| compound | symmetry | system | method | remark | IP [eV] | experiment |
|---|---|---|---|---|---|---|
| rhombohedral MgCdTe2 | R3m, rhombohedral | (11-20) surface plane, 11.4 Å thick film | HSE06@PBE | - | 5.95 | - |
| monoclinic HZO (HfZrO4) | P21/m, monoclinic | (010) surface plane, 7.1 Å thick film | HSE06@PBE | - | 7.01 | - |
| cubic lithium oxide (Li2O) | Fm-3m, cubic | (110) surface plane, 8.2 Å thick film | HSE06@PBE | - | 6.13 | - |
| Al2TeSe | - | neutral Te vacancy defect in a sheet, simulation box of 36 atoms | MS2 | doubtful | 5.64 | - |
| orthorhombic cadmium stannate (Cd2SnO4) | Pbam, orthorhombic | (010) surface plane, 5.0 Å thick film | DFT (PBEsol) | - | 5.72 | - |
| Hf2S3Se | - | sheet | DFT (PBEsol) | - | 5.94 | - |
| trigonal GeSi3 | P3m1, trigonal | (11-20) surface plane, 7.7-Å-thick slab passivated with hydrogen | DFT (PBEsol) | - | 4.80 | - |
| α-sodium disulfide | P-62m, hexagonal | (10-10) surface plane, 17.7 Å thick film | HSE06@PBE | - | 4.44 | - |
| trigonal Si3GeSn2 | P3m1, trigonal | (11-20) surface plane, 8.2-Å-thick slab passivated with hydrogen | rev-vdW-DF2 | - | 4.66 | - |
| trigonal Ge2Bi2Se5 | P-3m1, trigonal | nanosheet, 2L | r2SCAN meta-GGA | - | 5.47 | - |
| alpha-lithium aluminate | R-3m, rhombohedral | (11-20) surface plane, 7.0 Å thick film | PBE0@PBE | - | 7.35 | - |
| wurtzite zinc selenide | - | (11-20) surface plane, 6.0 Å thick film | DFT-LDA | - | 6.06 | ZnSe (phase not stated): ionisation energy 6.82 eV (photothreshold) |